First-principles data

## α-quartz SiO2, aluminum–tin defect pair (Al(Si)–Sn(Si)), charge +1, spin 1, about C1 symmetry, nucleus: Si with 4 O at 1.59 to 1.68 Å, 4.39 Å from the atom with the most spin
PBEsol on HSE06 geometries results
remark: HSE06, which gave the structure, may spread the hole too far; the isotropic part lacks core polarization
A_iso(²⁹Si): 10.4 MHz
axial component b of the ²⁹Si hyperfine tensor (A∥ = a + 2b): -0.24 MHz

## diamond cubic Si, antimony–tellurium defect pair (Sb(Si)–Te(Si)), charge 0, spin 1/2, about C3v symmetry, nucleus: Si with 4 Si at 2.34 to 2.36 Å, 5.75 Å from the atom with the most spin, mean of 3 alike
r2SCAN on HSE06 geometries results
remark: the cell is far too small for this state; the isotropic part lacks core polarization
A_iso(²⁹Si): -20.8 MHz
axial component b of the ²⁹Si hyperfine tensor (A∥ = a + 2b): -0.36 MHz

## 4H-SiC in #186, vanadium substituting for silicon complexed with the carbon self-interstitial, 4H polytype, charge +2, spin 1/2, on the quasi-cubic site of Si, about Cs symmetry, nucleus: Si with 4 C at 1.87 to 1.88 Å, 3.27 Å from the atom with the most spin, mean of 2 alike
HSE06 hybrid DFT results
remark: the isotropic part lacks core polarization
A_iso(²⁹Si): -20.3 MHz
axial component b of the ²⁹Si hyperfine tensor (A∥ = a + 2b): -1.84 MHz

## zincblende Si0.5Ge0.5 in #216, mercury substituting for silicon (Hg(Si)), an ordered alloy, charge 0, spin 1, about C3v symmetry, nucleus: Si with 4 Ge at 2.36 to 2.41 Å, 2.36 Å from the atom with the most spin, mean of 3 alike
PBEsol on HSE06 geometries results
remark: the ground state is unsure; the isotropic part lacks core polarization
A_iso(²⁹Si): 1.90 MHz
axial component b of the ²⁹Si hyperfine tensor (A∥ = a + 2b): -0.57 MHz

## beta-Si3N4 in #176, hafnium–hafnium defect pair (Hf(Si)–Hf(Si)), charge -1, spin 1/2, about C1 symmetry, nucleus: Si with 4 N at 1.64 to 1.74 Å, 3.1 Å from the atom with the most spin
DD-PBE0 on HSE06 geometries results
remark: the isotropic part lacks core polarization
A_iso(²⁹Si): -62.3 MHz
axial component b of the ²⁹Si hyperfine tensor (A∥ = a + 2b): -3.20 MHz